* P4/mmm potassium tetrachloroplatinate (100)/R3m Sb2TeSe2(0001) junction: r2SCAN+rVV10 W_sep 0.180 J/m², shortest interatomic distance across the interface 3.44 Å, interface dipole -0.506 eV
* Immm K2PtS2(011)/F-43m zinc sulfide (110) junction: r2SCAN+rVV10 W_sep 0.351 J/m², shortest interatomic distance across the interface 2.43 Å, interface dipole -1.82 eV
* P63/mmc molybdenum diselenide (0001)/R-3m RbLuO2(0001) junction: r2SCAN+rVV10 W_sep 0.365 J/m², shortest interatomic distance across the interface 3.66 Å, interface dipole 2.86 eV
* Pbca PdS2(001) on Fddd Ag2SO4(011): r2SCAN+rVV10 W_sep 0.532 J/m², shortest interatomic distance across the interface 2.55 Å, interface dipole -0.726 eV
* Pa-3 ruthenium diselenide (100)/Cmcm tin selenide (010) junction: r2SCAN+rVV10 W_sep 0.700 J/m², shortest interatomic distance across the interface 2.80 Å, interface dipole 0.638 eV
* I4/mcm diiron boride (001)/P42/nmc hafnium oxide (001) junction: r2SCAN+rVV10 (remark: this method failed a lab check: work of separation) W_sep 1.34 J/m²
* Im-3m lithium(110)/P-6m2 tungsten carbide (11-20) junction: r2SCAN+rVV10 W_sep 2.54 J/m², shortest interatomic distance across the interface 2.25 Å, contact potential difference V_CPD -1.53 eV
* Cmcm titanium disilicide (021)/Pnma yttrium orthoaluminate (001) junction: r2SCAN+rVV10 (remark: this method failed a lab check: work of separation) W_sep 1.36 J/m²